{"formula": "Ba2HgTe", "sg": "Fm-3m", "case": "wavelength: 800, thickness: 10", "xc": "PBEsol", "lowest plasma energy ħω_p over all polarisations [eV]": 3.74, "width of the transparency window above the lowest plasmon [eV]": 0.00, "R(800 nm) [%]": 60, "quasi-static Q_LSPR (−ε_1/ε_2) at 800 nm": 0.90, "L* value": 46, "CIELAB a*": 14}
{"formula": "triclinic Zn3Al2Sb2Te3", "sg": "P1, no. 1", "xc": "r2SCAN+rVV10", "magnetization M [μB/atom]": 0.00}
{"formula": "monoclinic Na2ZnSnO4", "sg": "P2/m, no. 10", "xc": "r2SCAN", "volume [Å³ per atom]": 11.4}
{"formula": "tetragonal CaB2O4", "sg": "I-4, no. 82", "xc": "r2SCAN", "E_f [eV atom⁻¹]": -2.84, "experiment": "CaB2O4 (Pbcn): formation enthalpy = -2022.1 kJ/mol (298 K)"}
{"formula": "monoclinic TeO2", "sg": "P21/c, no. 14", "xc": "a calculation of effective masses (r2SCAN on HSE06's structure, without spin-orbit coupling)", "m_h* along the lightest direction [m_e]": 0.80, "hole effective mass in the heaviest direction [m_e]": 3.06, "splitting between the top two valence bands at the VBM [eV]": 0.29, "minimum CB to CB+1 separation ΔE_min around the CBM [eV]": 0.54, "minimum VB1–VB2 splitting over states near the VBM [eV]": 0.17}
{"formula": "KBiHf2O6", "sg": "Cm", "xc": "r2SCAN", "volume [Å³ per atom]": 13.8}
{"formula": "trigonal BaCa2Cl6", "sg": "P-31m, no. 162", "xc": "r2SCAN+rVV10", "highest Γ-point phonon frequency without LO–TO splitting [cm-1]": 254, "frequency of the most intense Raman mode in the 120–400 cm⁻¹ range [cm-1]": 254, "Raman efficiency of the most intense line between 120 and 400 cm⁻¹ [10⁻⁹ per cm and steradian]": 20.7, "total Raman scattering efficiency in the 120–400 cm⁻¹ range (excluding LO modes) [10⁻⁹ per cm and steradian]": 59.3, "area of the most intense Raman band in the 120–400 cm⁻¹ range as a percentage of the full-spectrum area [%]": 25}
{"formula": "orthorhombic CsAgO2", "sg": "Cmcm, no. 63", "xc": "PBEsol", "volume [Å³ per atom]": 23.6}
{"formula": "HfPtSi", "sg": "F-43m", "xc": "GW (G0W0 from r2SCAN)", "theoretical band-gap energy [eV]": 1.58}
{"formula": "tetragonal Ta3Mo2Se2", "sg": "I4/mmm, no. 139", "xc": "r2SCAN", "root-mean-square band velocity at E_F [10⁵ m/s]": 5.51, "r2SCAN Drude plasma frequency averaged in the layer plane [eV]": 4.52}
{"formula": "hexagonal SrAgSi", "sg": "P63/mmc, no. 194", "xc": "r2SCAN", "E_f [eV atom⁻¹]": -0.36}
{"formula": "cubic Cs2AgLaCl6", "sg": "Fm-3m, no. 225", "xc": "r2SCAN, of the electrons alone, at long wavelengths", "linear birefringence": 0.000, "index of refraction": 1.730}
{"formula": "monoclinic Nb5N7", "sg": "C2/m, no. 12", "xc": "r2SCAN", "spectral bandwidth of optical hyperbolicity [eV]": 0.80, "chroma C*": 6, "L* value": 66, "CIELAB a*": 6, "b* value": 2, "lowest plasma energy ħω_p over all polarisations [eV]": 1.94}
{"formula": "Rb2NiP", "sg": "P-3m1", "xc": "r2SCAN+rVV10", "ratio of the highest to the intermediate plasma energy ħω_p": 11.4}
{"formula": "double perovskite Cs2NaScCl6", "sg": "Fm-3m", "case": "start: r²SCAN", "xc": "GW (G0W0 from r2SCAN)", "theoretical band-gap energy [eV]": 7.42}
{"formula": "LiCaAl4", "sg": "R-3m", "xc": "r2SCAN", "volume [Å³ per atom]": 19.8}
{"formula": "perovskite CaNiH3", "xc": "PBEsol, harmonic", "lowest zone-centre optic phonon wavenumber calculated with PBEsol (negative when imaginary) [cm-1]": 199, "highest Γ-point phonon frequency without LO-TO splitting (PBEsol) [cm-1]": 1199, "lowest cell-doubling zone-boundary phonon frequency from PBEsol (imaginary frequencies given as negative) [cm-1]": 136, "PBEsol frequency of the most unstable phonon mode (negative, or 0 if no mode is unstable) [cm-1]": 0, "PBEsol highest phonon frequency ω_max [cm-1]": 1306, "mean vibrational frequency calculated with the PBEsol functional [cm-1]": 647}
{"formula": "triclinic BaBeAlI7", "sg": "P1, no. 1", "xc": "r2SCAN", "mass density [g/cm³]": 3.96, "energy above the convex hull of competing phases [meV per atom]": 36, "E_coh per atom [eV atom⁻¹]": 2.94}
{"formula": "hexagonal CsLi(NH2)2", "sg": "P6222, no. 180", "xc": "r2SCAN+rVV10", "magnetization M [μB/atom]": 0.00}
{"formula": "hexagonal ArZrCl3", "sg": "P63/mmc, no. 194", "xc": "r2SCAN+rVV10", "mass density [g/cm³]": 2.83, "energy above the convex hull of competing phases [meV per atom]": 11, "E_coh per atom [eV atom⁻¹]": 3.69, "density of states at the Fermi level [per eV per atom]": 0.08}
{"formula": "trigonal LuAgCd3Te5", "sg": "P3m1, no. 156", "xc": "r2SCAN+rVV10", "E_f [eV atom⁻¹]": -0.68}
{"formula": "rhombohedral Cu4TeS3", "sg": "R-3m, no. 166", "xc": "r2SCAN+rVV10", "E_f [eV atom⁻¹]": -0.20}
{"formula": "rhombohedral Bi2MgTeO6", "sg": "R-3, no. 148", "xc": "r2SCAN", "E_f [eV atom⁻¹]": -1.39}
{"formula": "orthorhombic ReRhPt", "sg": "Pnma, no. 62", "xc": "r2SCAN", "E_f [eV atom⁻¹]": -0.17}
{"formula": "trigonal HfH", "sg": "P-3m1, no. 164", "xc": "PBEsol", "mass density [g/cm³]": 12.40, "density of states at the Fermi level [per eV per atom]": 0.44}
{"formula": "rhombohedral RbGeBr3", "sg": "R3m, no. 160", "xc": "HSE06", "theoretical band-gap energy [eV]": 1.26, "experiment": "RbGeBr3 (perovskite): band gap = 2.74 eV"}
{"formula": "hexagonal BePo", "sg": "P63mc, no. 186", "xc": "HSE06", "theoretical min. direct gap [eV]": 2.46, "mass density [g/cm³]": 7.26, "energy above the convex hull of competing phases [meV per atom]": 5, "experiment": "BePo (sphalerite, F-43m): density = 7.3 g/cm³"}
{"formula": "hexagonal AcNi", "sg": "P63/mmc, no. 194", "xc": "PBEsol", "E_f [eV atom⁻¹]": -0.24}
{"formula": "tetragonal YThSbTe", "sg": "P4/mmm, no. 123", "xc": "r2SCAN", "E_f [eV atom⁻¹]": -1.30}
{"formula": "LiCaBO3", "sg": "P63/m", "xc": "r2SCAN", "E_f [eV atom⁻¹]": -2.84}
{"formula": "orthorhombic SnTe", "sg": "Pnma, no. 62", "xc": "vdW-DF-cx", "mass density [g/cm³]": 6.66, "energy above the convex hull of competing phases [meV per atom]": 21, "density of states at the Fermi level [per eV per atom]": 0.03, "experiment": "SnTe (Fm-3m): density = 6.445 g/cm³ (single crystal, 300 K)"}
{"formula": "monoclinic ZrTiSe4", "sg": "P2/c, no. 13", "xc": "HSE06", "theoretical band-gap energy [eV]": 0.52}